According to PET-OMat-S (machine-learned potential), AgGaSeTe (P3m1, no. 156) (remark: doubtful: it includes the strain energy of another functional's geometry) has a formation enthalpy of -0.04 eV atom⁻¹.
According to PBE, Pb2Mn2PAs (Pmm2) has a magnetic moment per atom of 0.00 μB/atom.